Calculated properties

## Ge2 S1 Se3 Sn2 in Pm, No. 6, periodic 2/2 multilayer
rev-vdW-DF2 results
atomic volume: 24.9 Å³/atom